1. beta-gallium sesquioxide, Ca–Ti defect pair (Ca_{Ga}–Ti_{Ga}), charge +1, spin 1/2, on the Ga site with 6 O at a mean 2.00 Å and the Ga site with 6 O at a mean 2.00 Å, about C1 symmetry, nucleus: Ga with 6 O at 1.94 to 2.08 Å, 4.39 Å from the atom with the most spin: DD-PBE0 on HSE06 geometries (remark: the isotropic part lacks core polarization) gallium-69 contact hyperfine constant -8.32 MHz, axial hyperfine coupling constant b of ⁶⁹Ga (with A∥ = a + 2b) 0.72 MHz
2. wurtzite gallium mononitride [P63mc], Mn–vacancy defect pair (Mn_{Ga}–V_{N}), charge 0, spin 5/2, about Cs symmetry, nucleus: Ga with 4 N at 1.94 to 1.97 Å, 5.13 Å from the atom with the most spin: DD-PBE0 on HSE06 geometries (remark: the isotropic part lacks core polarization) gallium-69 contact hyperfine constant 4.93 MHz, axial hyperfine coupling constant b of ⁶⁹Ga (with A∥ = a + 2b) 0.56 MHz